{"compound": "ErCrTeO6", "space_group": "P-31c", "method": "r2SCAN+U", "average volume per atom [Å³ per atom]": 12}
{"compound": "post-perovskite sodium nickel trifluoride", "method": "PBE", "enthalpy of formation [eV atom⁻¹]": -2.1}